CsLiF$_{2}$ (P4/mmm)
functional: PET-OMAD-S (machine-learned potential)
remark: doubtful: the cell and its end members may not have kept one structure
excess enthalpy over a mechanical mixture of Fm$\bar{3}$m LiF and Fm$\bar{3}$m CsF: 488.4 meV atom⁻¹